Computed values

[r2SCAN+rVV10] Pm3̄n V₃Si(100) grown on Fm3̄m Al(100), fit 4: separation work = 3.15 J/m2, shortest nearest-neighbour distance across the interface = 2.62 Å, work function of V₃Si minus that of Al = -0.179 eV
[r2SCAN+rVV10] Fd3̄m ZrMo₂(100) grown on Amm2 BaTiO₃(010) (remark: this method failed a lab check: work of separation): separation work = 2.19 J/m2
[r2SCAN+rVV10] P4/mcc TaTe₄(110) grown on Im3̄m W(100), fit 4: separation work = 2.80 J/m2, shortest nearest-neighbour distance across the interface = 2.70 Å, work function of TaTe₄ minus that of W = -0.420 eV
[r2SCAN+rVV10] F4̄3m BP(110) grown on Pnma GdScO₃(001), fit 2: separation work = 2.33 J/m2, shortest nearest-neighbour distance across the interface = 1.44 Å, interface dipole barrier = 3.67 eV
[r2SCAN+rVV10] P6₃/mmc Mo₂GaC(0001) grown on Pm3̄m LaAlO₃(110) (remark: this method failed a lab check: work of separation): separation work = 2.07 J/m2
[r2SCAN+rVV10] Pnma CaSc2O4(001) on P42/mnm SnO2(100): separation work = 1.72 J/m2, shortest nearest-neighbour distance across the interface = 2.03 Å, interface dipole barrier = -1.25 eV
[r2SCAN+rVV10] Rh(001) on HfO2(100) (polar orthorhombic hafnia structure) (remark: this method failed a lab check: a work of adhesion's change between two substrates): ideal work of separation (W_sep) = 1.88 J/m2, effective work of adhesion min(W_sep, 2γ_metal) = 1.88 J/m2, Young–Dupré contact angle = 113 °
[r2SCAN+rVV10] I4/mmm ZrH₂(112) grown on P4/nmm SnO(001) (remark: this method failed a lab check: work of separation): separation work = 0.837 J/m2
[r2SCAN+rVV10] I4₁/a SrMoO₄(112) grown on R3̄m RbTmO₂(101̄4): separation work = 0.865 J/m2, shortest nearest-neighbour distance across the interface = 2.50 Å, interface dipole barrier = 2.06 eV
[r2SCAN+rVV10] P3̄m1 Sb₂Te(0001) grown on I4̄2d CaGeN₂(110) (remark: this method failed a lab check: work of separation): separation work = 0.605 J/m2
[r2SCAN+rVV10] P4̄m2 HgCdTe₂(100) [zincblende (110)] grown on I4̄2d CuInSe₂(110): separation work = 0.345 J/m2, shortest nearest-neighbour distance across the interface = 2.74 Å, interface dipole barrier = -0.432 eV
[r2SCAN+rVV10] P2₁3 PtAl(100) grown on Im3̄m W(100): separation work = 4.17 J/m2, shortest nearest-neighbour distance across the interface = 2.55 Å, work function of PtAl minus that of W = 0.262 eV
[r2SCAN+rVV10] Pa3̄ FeS₂(100) grown on P4/nmm SmSF(001): separation work = 1.59 J/m2, shortest nearest-neighbour distance across the interface = 2.44 Å, interface dipole barrier = 0.149 eV
[r2SCAN+rVV10] R-3m Sb2Te2Se(0001) on P63/mmc MoTe2(0001): separation work = 0.284 J/m2, shortest nearest-neighbour distance across the interface = 3.84 Å, interface dipole barrier = -0.00165 eV
[r2SCAN+rVV10] Pnma Sb₂S₃(100) grown on Fm3̄m PrN(100): separation work = 0.549 J/m2, shortest nearest-neighbour distance across the interface = 3.13 Å, interface dipole barrier = 0.758 eV
[r2SCAN+rVV10] F4̄3m AlAs(110) grown on Fm3̄m MgO(100), fit 2: separation work = 0.436 J/m2, shortest nearest-neighbour distance across the interface = 1.87 Å, interface dipole barrier = 1.39 eV
[r2SCAN+rVV10] P4/nmm SnO(001) on I-42d CuGaSe2(110): separation work = 0.434 J/m2, shortest nearest-neighbour distance across the interface = 2.57 Å, interface dipole barrier = -0.939 eV
[r2SCAN+rVV10] P6₃/mmc YSF(0001) grown on Fd3̄m Si(110), fit 2: separation work = 0.762 J/m2, shortest nearest-neighbour distance across the interface = 1.63 Å, interface dipole barrier = -0.248 eV
[r2SCAN+rVV10] R-3 Pd20Te7(01-12) on Fm-3m SrF2(110) (remark: this method failed a lab check: work of separation): separation work = 0.499 J/m2
[r2SCAN+rVV10] Pd(111) on Al2O3(01−12) (corundum structure) (remark: this method failed a lab check: a work of adhesion's change between two substrates): ideal work of separation (W_sep) = 1.38 J/m2, effective work of adhesion min(W_sep, 2γ_metal) = 1.38 J/m2, Young–Dupré contact angle = 106 °; vs measured: Pd on Al2O3 (α): work of adhesion = 1 J/m² ((0001) face, liquid metal, in He, sessile drop contact angle)
[r2SCAN+rVV10] F-43m InAs(110) on F-43m GaSb(110): separation work = 1.39 J/m2, shortest nearest-neighbour distance across the interface = 2.46 Å, interface dipole barrier = 0.0166 eV
[r2SCAN+rVV10] Pm3̄n Nb₃Sn(110) grown on P2₁/m HfS₃(001) (remark: this method failed a lab check: work of separation): separation work = 2.69 J/m2
[r2SCAN+rVV10] F-43m InSb(110) on I-42d CuInS2(110): separation work = 0.549 J/m2, shortest nearest-neighbour distance across the interface = 2.58 Å, interface dipole barrier = -0.339 eV
[r2SCAN+rVV10] Pnnm InS(010) grown on F4̄3m AlAs(110): separation work = 1.28 J/m2, shortest nearest-neighbour distance across the interface = 2.23 Å, interface dipole barrier = 1.11 eV
[r2SCAN+rVV10] P6/mmm LaZn5(0001) on I4/mmm WSi2(110): separation work = 3.05 J/m2, shortest nearest-neighbour distance across the interface = 2.53 Å, work function of LaZn₅ minus that of WSi₂ = 0.510 eV
[r2SCAN+rVV10] Pm-3m NbIr3(100) on Cmcm YGe3(010): separation work = 5.00 J/m2, shortest nearest-neighbour distance across the interface = 2.63 Å, work function of NbIr₃ minus that of YGe₃ = 0.438 eV
[r2SCAN+rVV10] Fm3̄m SrCl₂(110) grown on Fd3̄m Ge(110): separation work = 0.433 J/m2, shortest nearest-neighbour distance across the interface = 2.38 Å, interface dipole barrier = -0.961 eV
[r2SCAN+rVV10] Pnma SrY₂O₄(101) grown on F4̄3m AlP(110): separation work = 1.15 J/m2, shortest nearest-neighbour distance across the interface = 1.75 Å, interface dipole barrier = -1.40 eV
[r2SCAN+rVV10] I4₁/amd Sn(101) grown on C2/m Nb₂Se(001): separation work = 0.976 J/m2, shortest nearest-neighbour distance across the interface = 2.96 Å, work function of Sn minus that of Nb₂Se = 0.835 eV
[r2SCAN+rVV10] bilayer of LaTe₃ (remark: this method failed a lab check: work of separation): interfacial work of separation = 0.349 J/m2
[r2SCAN+rVV10] Pm-3m ScAl3(111) on P-3m1 SrMg2As2(0001) (remark: this method failed a lab check: work of separation): separation work = 0.980 J/m2
[r2SCAN+rVV10] Pm-3m LaPd3(110) on Pna21 BiInO3(010) (remark: this method failed a lab check: work of separation): separation work = 2.15 J/m2